Simulation summary

AlN(10-10) (P63mc)/Sm2O2S(01-11) (P-3m1) interface | r2SCAN+rVV10 | ideal work of separation (W_sep) 1.47 J m⁻² | shortest interatomic distance across the interface 1.73 angstrom | dipole-induced potential shift at the interface 0.787 eV
C2/m As2Te3(001) on R-3m Ba2PCl(01-12), fit 2 | r2SCAN+rVV10 | ideal work of separation (W_sep) 0.617 J m⁻² | shortest interatomic distance across the interface 2.25 angstrom | dipole-induced potential shift at the interface 2.56 eV
Im-3m Na(100) on P4132 Mo3Al2C(100), fit 2 | r2SCAN+rVV10 | ideal work of separation (W_sep) 1.40 J m⁻² | shortest interatomic distance across the interface 2.46 angstrom | work function of the film minus that of the substrate -1.60 eV
Fe(111) (Im-3m)/Cu(111) (Fm-3m) interface, coincidence cell 3 | r2SCAN+rVV10 | ideal work of separation (W_sep) 3.28 J m⁻² | shortest interatomic distance across the interface 2.32 angstrom | work function of the film minus that of the substrate -1.06 eV
Ag(111) (Fm-3m)/Ru(10-11) (P63/mmc) interface | r2SCAN+rVV10 | ideal work of separation (W_sep) 3.15 J m⁻² | shortest interatomic distance across the interface 2.68 angstrom | work function of the film minus that of the substrate -0.556 eV
Bi(0001) (R-3m)/NbRh3(100) (Pm-3m) interface | r2SCAN+rVV10 | ideal work of separation (W_sep) 2.56 J m⁻² | shortest interatomic distance across the interface 2.62 angstrom | work function of the film minus that of the substrate -0.488 eV
Fm-3m Cs2ZrCl6(111) on R-3m RbLaO2(0001) | r2SCAN+rVV10 | ideal work of separation (W_sep) 0.266 J m⁻² | shortest interatomic distance across the interface 3.35 angstrom | dipole-induced potential shift at the interface 1.48 eV
Fe3Al2Si4(001) (Cmcm)/Cu(110) (Fm-3m) interface, coincidence cell 3 | r2SCAN+rVV10 | ideal work of separation (W_sep) 3.79 J m⁻² | shortest interatomic distance across the interface 2.29 angstrom | work function of the film minus that of the substrate 0.188 eV
Ta(110) (Im-3m)/LaGaO3(001) (Pnma) interface, coincidence cell 2 | r2SCAN+rVV10 (remark: this method failed a lab check: work of separation) | ideal work of separation (W_sep) 2.87 J m⁻²
Im-3m Li(100) on Pm-3m AuZn(100) | r2SCAN+rVV10 | ideal work of separation (W_sep) 2.40 J m⁻² | shortest interatomic distance across the interface 2.55 angstrom | work function of the film minus that of the substrate -1.94 eV
RbCl(100) (Fm-3m)/ZrO2(11-1) (P21/c) interface | r2SCAN+rVV10 | ideal work of separation (W_sep) 0.410 J m⁻² | shortest interatomic distance across the interface 2.70 angstrom | dipole-induced potential shift at the interface -1.04 eV
Ta4AlC3(0001) (P63/mmc)/Mg2Si(111) (Fm-3m) interface | r2SCAN+rVV10 (remark: this method failed a lab check: work of separation) | ideal work of separation (W_sep) 1.96 J m⁻²
AlTaO4(010) (Pbcn)/BiTaO4(110) (Pnna) interface | r2SCAN+rVV10 | ideal work of separation (W_sep) 1.80 J m⁻² | shortest interatomic distance across the interface 1.78 angstrom | dipole-induced potential shift at the interface 0.235 eV
CaAg(010) (Cmcm)/TaN(100) (Fm-3m) interface | r2SCAN+rVV10 | ideal work of separation (W_sep) 1.50 J m⁻² | shortest interatomic distance across the interface 2.38 angstrom | work function of the film minus that of the substrate -0.333 eV
P63/mmc LiO(11-20) on P-43m Cu3VSe4(110) | r2SCAN+rVV10 | ideal work of separation (W_sep) 0.854 J m⁻² | shortest interatomic distance across the interface 1.91 angstrom | dipole-induced potential shift at the interface -0.998 eV
TiSi2(001) (Fddd)/InSe(0001) (P-6m2) interface | r2SCAN+rVV10 (remark: this method failed a lab check: work of separation) | ideal work of separation (W_sep) 0.514 J m⁻²
P-4m2 InGaSb2(100) [zincblende (110)] on P21/c La2SiO5(010) | r2SCAN+rVV10 | ideal work of separation (W_sep) 0.763 J m⁻² | shortest interatomic distance across the interface 2.18 angstrom | dipole-induced potential shift at the interface 1.39 eV
ZrS2(0001) (P-3m1)/MoSe2(0001) (P63/mmc) interface | r2SCAN+rVV10 | ideal work of separation (W_sep) 0.275 J m⁻² | shortest interatomic distance across the interface 3.49 angstrom | dipole-induced potential shift at the interface 0.127 eV
Fm-3m K2Pt(110) on Fd-3m Si(110), fit 2 | r2SCAN+rVV10 | ideal work of separation (W_sep) 1.66 J m⁻² | shortest interatomic distance across the interface 2.37 angstrom | dipole-induced potential shift at the interface -2.65 eV
Xe(110) (Fm-3m)/HfSiO4(100) (I41/amd) interface | r2SCAN+rVV10 | ideal work of separation (W_sep) 0.227 J m⁻² | shortest interatomic distance across the interface 3.43 angstrom | dipole-induced potential shift at the interface -0.748 eV
Mo(110) (Im-3m)/Ta2Ni(110) (I4/mcm) interface | r2SCAN+rVV10 | ideal work of separation (W_sep) 5.33 J m⁻² | shortest interatomic distance across the interface 2.52 angstrom | work function of the film minus that of the substrate 0.782 eV
CoSi2(111) (Fm-3m)/SnO(001) (P4/nmm) interface | r2SCAN+rVV10 (remark: this method failed a lab check: work of separation) | ideal work of separation (W_sep) 0.820 J m⁻²
BaMg2Bi2(0001) (P-3m1)/BeO(11-20) (P63mc) interface | r2SCAN+rVV10 | ideal work of separation (W_sep) 0.383 J m⁻² | shortest interatomic distance across the interface 2.28 angstrom | dipole-induced potential shift at the interface 0.798 eV
Li2CeP2(0001) (P-3m1)/GaAs(111)A (F-43m) interface, coincidence cell 2 | r2SCAN+rVV10 | ideal work of separation (W_sep) 1.01 J m⁻² | shortest interatomic distance across the interface 2.51 angstrom | dipole-induced potential shift at the interface -1.83 eV
TeO2(100) (P41212)/MoSe2(0001) (P63/mmc) interface, coincidence cell 2 | r2SCAN+rVV10 | ideal work of separation (W_sep) 0.223 J m⁻² | shortest interatomic distance across the interface 3.39 angstrom | dipole-induced potential shift at the interface -0.0430 eV
P6/mmm NbB2(0001) on Fm-3m Co2MnSi(110), fit 2 | r2SCAN+rVV10 | ideal work of separation (W_sep) 4.88 J m⁻² | shortest interatomic distance across the interface 2.47 angstrom | work function of the film minus that of the substrate -0.148 eV
P63mc CdS(10-10) on R-3m KLaTe2(10-14) | r2SCAN+rVV10 | ideal work of separation (W_sep) 0.530 J m⁻² | shortest interatomic distance across the interface 2.88 angstrom | dipole-induced potential shift at the interface 0.967 eV
Al(110) (Fm-3m)/LaRh2(110) (Fd-3m) interface, coincidence cell 2 | r2SCAN+rVV10 | ideal work of separation (W_sep) 3.99 J m⁻² | shortest interatomic distance across the interface 2.36 angstrom | work function of the film minus that of the substrate 0.335 eV
BaMoO3(110) (Pm-3m)/Pb2O3(100) (P21/c) interface | r2SCAN+rVV10 (remark: this method failed a lab check: work of separation) | ideal work of separation (W_sep) 0.846 J m⁻²
Pnma NiGe(101) on Fm-3m K2O(111) | r2SCAN+rVV10 (remark: this method failed a lab check: work of separation) | ideal work of separation (W_sep) 0.583 J m⁻²
C2/c Y2MoO6(100) on Fm-3m HgF2(100) | r2SCAN+rVV10 | ideal work of separation (W_sep) 2.06 J m⁻² | shortest interatomic distance across the interface 2.27 angstrom | dipole-induced potential shift at the interface -1.24 eV
BN(110) (F-43m)/WSe2(0001) (P63/mmc) interface | r2SCAN+rVV10 | ideal work of separation (W_sep) 0.335 J m⁻² | shortest interatomic distance across the interface 3.26 angstrom | dipole-induced potential shift at the interface -0.0456 eV